SnGe5Pb2 [Pmm2], under uniaxial strain of -1.5% in the [001] direction by r2SCAN → electronic density of states near the Fermi level (within about 0.2 eV) 0.113 states/eV per atom, energy difference ΔE with respect to the unstrained lattice 1.120 meV/atom, uniaxial stress σ (positive in tension) -0.809 GPa
NdScSb [I4/mmm] by PBEsol → electronic density of states near the Fermi level (within about 0.2 eV) 2.453 states/eV per atom, electron spin polarization in an energy window around E_F 78.79 %, highest spin moment of any atom 3.607 Bohr magnetons
CeRhIn [P-62m], biaxial ε_∥ = -1.5%, (0001) plane by PBEsol → electronic density of states near the Fermi level (within about 0.2 eV) 1.636 states/eV per atom, energy difference ΔE with respect to the unstrained lattice 2.648 meV/atom, mean in-plane stress σ_∥ (positive = tensile) -0.976 GPa
CuAu6In2 [C2/m] by PBEsol → electronic density of states near the Fermi level (within about 0.2 eV) 0.291 states/eV per atom
Li2TaO3 [Immm] by OFR2 → electronic density of states near the Fermi level (within about 0.2 eV) 0.188 states/eV per atom
AgCuCl6 [P312] by LDA → electronic density of states near the Fermi level (within about 0.2 eV) 1.089 states/eV per atom
Sc5RhZn4 [P4/mmm] by LDA → electronic density of states near the Fermi level (within about 0.2 eV) 0.893 states/eV per atom
Mn4SnC2As [P-6m2] by r2SCAN (remark: not the ground state) → electronic density of states near the Fermi level (within about 0.2 eV) 0.464 states/eV per atom, electron spin polarization in an energy window around E_F -4.28 %, highest spin moment of any atom 2.641 Bohr magnetons